r²SCAN+rVV10//rev-vdW-DF2 run on reaction Al(CH3CH(CH2)CH3)(CH3CH(CH3)O)* → Al(CH3CH(CH2)CH3)* + CH3CH(CH3)O* on Al-terminated γ-TiAl(110) (remark: the same calculation in rev-vdW-DF2 missed its lab check; the slab's lower magnetic state isn't used) finished: transition-state energy relative to the adsorbed reactant = 0.69 eV
RPBE//rev-vdW-DF2 run on reaction Zn(C2H5)(acac)* → Zn(acac)* + C2H5* on Ir(111), acac: acetylacetonate (remark: the top lies below the separated reactants or products) finished: transition-state energy relative to the adsorbed reactant = -0.14 eV, TS energy vs. gas-phase reactant = -0.19 eV
rev-vdW-DF2 run on the reaction AlHCl2* → AlCl2* + H* on Cu(111) (remark: this method missed its lab check) finished: transition-state energy relative to the adsorbed reactant = 0.04 eV, TS energy vs. gas-phase reactant = -1.40 eV
r²SCAN+rVV10//rev-vdW-DF2 run on SiBr2N(CH3)2* → N(CH3)2* + SiBr2* on the Si-terminated (10-11) surface of hexagonal MoSi2 (remark: the same calculation in rev-vdW-DF2 missed its lab check; the saddle has no imaginary mode on a rigid slab; the barrier may be too low, as DFT didn't follow the whole path) finished: transition-state energy relative to the adsorbed reactant = 0.49 eV